## NaAlF4 (space group P21/m, No. 11), point defect Zn_Al, 1 in 4
DFT-PBEsol results
length of lattice vector a: 3.685 Å
b-axis lattice constant: 5.302 Å
unit-cell edge length c: 7.662 Å
average of the 6 shortest interatomic distances from the doping site: 1.948 Å
atomic volume change ΔΩ/Ω0: 0.311 %

## CoPt2Ni3 (space group Cm, No. 8)
DFT-r2SCAN results
length of lattice vector a: 11.18 Å
b-axis lattice constant: 2.656 Å
unit-cell edge length c: 5.186 Å
crystal density: 13.82 g/cc
mean nearest-neighbour (NN) spacing: 2.541 Å
lattice parameter β (conventional cell): 102.7 degrees

## InAl3As3Sb (space group Pm, No. 6), point defect Be_Al (next to 4 As), 1 in 12
DFT-r2SCAN results
length of lattice vector a: 5.889 Å
b-axis lattice constant: 4.134 Å
unit-cell edge length c: 8.293 Å
average of the 4 shortest interatomic distances from the doping site: 2.330 Å
atomic volume change ΔΩ/Ω0: -1.700 %

## Cu4In3Sn3Bi2 (space group Cm, No. 8)
DFT-r2SCAN results
length of lattice vector a: 7.800 Å
b-axis lattice constant: 4.502 Å
unit-cell edge length c: 15.70 Å
crystal density: 8.380 g/cc
mean nearest-neighbour (NN) spacing: 2.752 Å
mean separation ⟨d⟩ between bismuth and its 4 closest neighbors: 2.863 Å

## Ti2CrN3 (space group C2/m), Bi substituting for Ti (site 2 of 3), 12.5% Bi
DFT-r2SCAN results
remark: doubtful
length of lattice vector a: 13.15 Å
b-axis lattice constant: 3.067 Å
unit-cell edge length c: 6.020 Å
average of the 6 shortest interatomic distances from the doping site: 2.300 Å
atomic volume change ΔΩ/Ω0: 6.482 %

## HfTiCu3 (space group P4/nmm, No. 129)
DFT-r2SCAN results
length of lattice vector a: 3.189 Å
unit-cell edge length c: 14.32 Å
crystal density: 9.514 g/cc
mean nearest-neighbour (NN) spacing: 2.610 Å
minimum interatomic distance: 2.545 Å

## In4GaTe3Se2 (space group R3m, No. 160)
DFT-PBEsol results
length of lattice vector a: 4.215 Å
unit-cell edge length c: 51.51 Å
crystal density: 6.725 g/cc
mean nearest-neighbour (NN) spacing: 2.940 Å
minimum interatomic distance: 2.854 Å

## AgCu (space group R-3m, No. 166), point defect Ni_Cu (site 2 of 3), 6.67% Ni
DFT-r2SCAN results
length of lattice vector a: 2.763 Å
unit-cell edge length c: 65.72 Å
average of the 12 shortest interatomic distances from the doping site: 2.615 Å
atomic volume change ΔΩ/Ω0: -0.315 %

## HfPd2Cu (space group I4/mmm, No. 139)
DFT-r2SCAN results
length of lattice vector a: 3.959 Å
unit-cell edge length c: 7.784 Å
crystal density: 12.38 g/cc
mean nearest-neighbour (NN) spacing: 2.776 Å
minimum interatomic distance: 2.776 Å

## ordered InP0.5As0.5 (space group P3m1, No. 156), point defect Si_P (site 3 of 4), 1 in 12
DFT-r2SCAN results
length of lattice vector a: 4.236 Å
unit-cell edge length c: 27.98 Å
average of the 4 shortest interatomic distances from the doping site: 2.575 Å
atomic volume change ΔΩ/Ω0: 0.292 %

## Ge2SbS3 (space group P21/m, No. 11)
r²SCAN+rVV10 results
length of lattice vector a: 7.526 Å
b-axis lattice constant: 3.563 Å
unit-cell edge length c: 10.54 Å
crystal density: 4.267 g/cc
mean nearest-neighbour (NN) spacing: 2.404 Å
lattice parameter β (conventional cell): 90.71 degrees

## In4AlP3As2 (space group Imm2, No. 44)
DFT-r2SCAN results
length of lattice vector a: 4.160 Å
b-axis lattice constant: 20.88 Å
unit-cell edge length c: 5.900 Å

## ZnIn2S2Se2 (space group P1, No. 1), point defect Cl_S (site 2 of 2), 1 in 10
DFT-r2SCAN results
length of lattice vector a: 5.627 Å
b-axis lattice constant: 5.677 Å
unit-cell edge length c: 6.982 Å
average of the 3 shortest interatomic distances from the doping site: 2.636 Å
atomic volume change ΔΩ/Ω0: 1.874 %

## CsSrN9 (space group C2/c, No. 15), point defect S_N (site 2 of 5), 1 in 36
DFT-HSE06 results
length of lattice vector a: 9.423 Å
b-axis lattice constant: 10.27 Å
unit-cell edge length c: 9.253 Å
mean separation between the doped site and its nearest neighbour (NN): 1.752 Å
atomic volume change ΔΩ/Ω0: 2.807 %

## K2LiGaF6 (space group Fm-3m, No. 225), point defect Ge_Ga, 1 in 4
DFT-r2SCAN results
length of lattice vector a: 7.966 Å
average of the 6 shortest interatomic distances from the doping site: 1.986 Å
atomic volume change ΔΩ/Ω0: 1.567 %

## HfPd2Te6 (space group P-3m1, No. 164), point defect Pt_Pd, 1 in 8
r²SCAN+D3(BJ) results
length of lattice vector a: 4.014 Å
unit-cell edge length c: 17.42 Å
average of the 6 shortest interatomic distances from the doping site: 2.682 Å
atomic volume change ΔΩ/Ω0: 0.146 %

## TiWNiCu (space group P4mm, No. 99)
DFT-PBEsol results
length of lattice vector a: 2.645 Å
unit-cell edge length c: 7.552 Å

## delafossite CuGaO2, point defect Mo_Ga, 25% Mo
DFT-HSE06 results
length of lattice vector a: 3.060 Å
unit-cell edge length c: 17.10 Å
average of the 6 shortest interatomic distances from the doping site: 2.100 Å
atomic volume change ΔΩ/Ω0: 4.746 %

## W2MoS6 (space group P1, No. 1)
r²SCAN+D3(BJ) results
length of lattice vector a: 3.170 Å
b-axis lattice constant: 7.181 Å
unit-cell edge length c: 7.849 Å

## Sn4PtS10 (space group P-3m1)
r²SCAN+D3(BJ) results
length of lattice vector a: 3.634 Å
unit-cell edge length c: 28.97 Å

## Mn14FeCo (space group P4/mmm, No. 123), point defect Cr_Mn (site 1 of 5), 1 in 28
DFT-PBEsol results
remark: doubtful
length of lattice vector a: 4.938 Å
unit-cell edge length c: 6.899 Å
average of the 12 shortest interatomic distances from the doping site: 2.473 Å
atomic volume change ΔΩ/Ω0: 0.070 %

## Zr5CuSb3 (space group P63/mcm), Li substituting for Cu, 1 in 4
DFT-r2SCAN results
length of lattice vector a: 8.617 Å
unit-cell edge length c: 5.827 Å
average of the 8 shortest interatomic distances from the doping site: 2.808 Å
atomic volume change ΔΩ/Ω0: 0.213 %

## LaY2AlO6 (space group Pmn21), Sc substituting for La, 1 in 4
DFT-r2SCAN results
length of lattice vector a: 9.047 Å
b-axis lattice constant: 5.515 Å
unit-cell edge length c: 5.502 Å
average of the 5 shortest interatomic distances from the doping site: 2.087 Å
atomic volume change ΔΩ/Ω0: -1.362 %

## CdHg5S2Te4 (space group P3m1, No. 156), point defect P_Te (site 3 of 4), 1 in 12
DFT-r2SCAN results
length of lattice vector a: 4.458 Å
unit-cell edge length c: 21.95 Å
average of the 4 shortest interatomic distances from the doping site: 2.474 Å
atomic volume change ΔΩ/Ω0: -2.361 %